First-principles data

## corundum (Al<sub>2</sub>O<sub>3</sub>), La<sub>Al</sub>–La<sub>Al</sub> pair, charge -1, spin 1/2, about C1 symmetry, nucleus: Al with 6 O at 1.79 to 2.08 Å, 2.98 Å from the atom with the most spin
HSE06 results
remark: the isotropic part lacks core polarization
principal ²⁷Al hyperfine value (smallest in size): 19.7 MHz
principal ²⁷Al hyperfine value (middle in size): 20.2 MHz
principal ²⁷Al hyperfine value (largest in size): 30.3 MHz

## Zn on Si's site near the interface of amorphous SiO2 on amorphous InGaZnO4 (model 2), 5.7 Å into the amorphous SiO2 from interface 2, at a site bonded to 4 O
HSE06 results
remark: one site in one model; involves a charge at which the stack's own anions bond to each other; not converged with the cell's size; this method missed its lab check
effective correlation energy U (charge -1): 0.03 eV